DFT results

Formula & Symmetry & System & Method & Result \\
\hline
diamond (carbon) & - & Si_C-V_C associate, charge +1, spin 1/2, about C2h symmetry, nucleus: C with 3 C at 1.52 to 1.54 Å and 1 Si at 1.98 Å, with the most spin, mean of 2 alike & HSE & ¹³C isotropic hyperfine parameter a_iso 71.5 MHz; ¹³C anisotropic hyperfine parameter b (A∥ = a + 2b) 22.9 MHz; local spin population from Voronoi analysis 0.196 electrons; N_s↑ − N_s↓ in the atom's PAW sphere 0.014 electrons; atomic p spin population ρ_p (PAW sphere) 0.123 electrons \\
4H-SiC & P63mc & Be on Si's site, 4H polytype, charge -1, spin 1/2, on the hexagonal site of Si, about Cs symmetry, nucleus: C with 3 Si at 1.85 to 1.86 Å, with the most spin & DD-PBE0 on HSE06 geometries & ¹³C isotropic hyperfine parameter a_iso 64.9 MHz; ¹³C anisotropic hyperfine parameter b (A∥ = a + 2b) 49.6 MHz; local spin population from Voronoi analysis 0.537 electrons \\